First-principles data

amorphous HfO2 surface with OH at an areal density of 6.7 nm⁻², O atom (bonded to Mo) of intact adsorbed MoOCl4, coverage 0.84 × 10¹⁴ cm⁻²
functional: HSE06 ΔSCF on r2SCAN+rVV10 geometries
remark: not checked against measurements; one small patch, and a learned potential made the glass; at best metastable, as a reacted form is lower; a bond of the surface opens; less sure, as electrons probably drifted into a level that the hole pulls down
O 1s XPS chemical shift referenced to the O atom bonded to Mo in the free MoOCl4 molecule: -2.77 eV

perovskite-type SrHfO3 co-doped on the Hf sublattice with 1 Sc and 1 Ta per 8 formula units, lowest-energy configuration found, zero stress, space group P-1, pseudocubic axes with a ≤ b ≤ c
functional: PBEsol on r2SCAN+rVV10 geometries
remark: not checked against measurements
⟨Z*_aa⟩ of Ta: 6.79 e
mean Born effective charge Z*_bb of Ta: 6.90 e
average Born effective charge of Ta along the c axis: 7.02 e
⟨Z*_aa⟩ of Sc: 4.52 e
mean Born effective charge Z*_bb of Sc: 4.49 e
average Born effective charge of Sc along the c axis: 4.55 e

gaseous WBr4, name: tungsten tetrabromide
functional: binary-encounter-Bethe (BEB) theory on Hartree-Fock orbitals with an ωB97M-V threshold
remark: not checked against measurements; Hartree-Fock's electronic state may differ from DFT's
electron-impact ionization rate constant (Maxwellian EEDF, T_e = 2 eV): 6.6e-16 m³/s
electron-impact ionization rate constant (Maxwellian EEDF, T_e = 3 eV): 4.9e-15 m³/s
electron-impact ionization rate constant (Maxwellian EEDF, T_e = 5 eV): 3.1e-14 m³/s
electron-impact ionization rate constant (Maxwellian EEDF, T_e = 10 eV): 1.5e-13 m³/s

amorphous-phase In2O3, nearest metal to an H on metal at an O vacancy holding two H (charge 0)
functional: r2SCAN ΔSCF
remark: not checked against measurements; a learned potential made the glass; some sites aren't minima in HSE06; some sites include a lasting rearrangement of the glass
avg. ΔBE(In 3d) (8 In sites, vs. mean In BE of the defect-free film): 0.20 eV
minimum In 3d core-level binding-energy shift over 8 In sites (relative to the In mean in the defect-free film): -0.30 eV
In 3d binding energy minus its mean over In atoms in the defect-free film, highest of 8 sites where the atom in question is In: 0.55 eV
1σ scatter in ΔE_B(In 3d) over 8 sites where the atom is In: 0.27 eV

monoclinic (P21/c) ZrO2 with La on 3.12% and Gd on 3.12% of cation sites and compensating vacancies on 1.56% of O sites, zero stress, one Zr30LaGdO63 special quasirandom structure (SQS)
functional: DFT-HSE06
remark: not checked against measurements; 4f levels left out
computed band gap (counting any defect levels): 5.0 eV

bare Rh(111) slab, adsorbed product of the step MoO2Cl2 → MoO2Cl* + Cl*, coverage 1.01 × 10¹⁴ cm⁻²
functional: r2SCAN on r2SCAN+rVV10 geometries
remark: the product may have lower forms
electron work function (EWF) with adsorbate: 5.43 eV

N vacancy near the SiO2/Si3N4 interface, a-Si3N4 side, 6.2 Å from interface 2, site with 3 Si nearest neighbors
functional: DFT-HSE06
remark: one site in one model; a metastable level; the glass itself may hold the carrier; includes a wider rearrangement of the stack; not converged with the cell's size; this method missed its lab check; includes rebonding
E − E_V of amorphous Si3N4 for the vertical +3 → +2 transition: 2.51 eV
E_relax after vertical transition (+3 → +2): 1.82 eV
mass-weighted displacement ΔQ between charge states +3 and +2: 5.9 amu^½ Å

molybdenum in Im-3m, Al_Mo-O_i pair, supercell: 108 sites, separation: 1.77 Å, shared host neighbors: none, Mo neighbors of O: 5
functional: DFT-r2SCAN
remark: not checked against measurements; the interaction reaches far, so further shells and periodic images may matter
pair binding energy (positive when binding is favorable): 1.092 eV